| formula | space group | method | r2SCAN (∂p/∂T)_V at 300 K [MPa/K] | r2SCAN magnitude of the isochore slope ∂p/∂T at T = 300 K [MPa/K] |
|---|---|---|---|---|
| LaBN2 | R-3m | DFT (r2SCAN) | 1.59 | 1.59 |